DFT results

r2SCAN gives SrFe4As12 (Im-3) an average Bader charge of Sr of 1.39 e, an average Bader charge of Fe of 0.30 e and an average Bader charge of As of -0.22 e.